DFT results

- Ga1 Ti2 (P63/mmc, No. 194), In substitutional on Ga, 1/12 substitution: DFT-r2SCAN average DOS within approximately ±0.4 eV of the Fermi level 0.980 states/eV per atom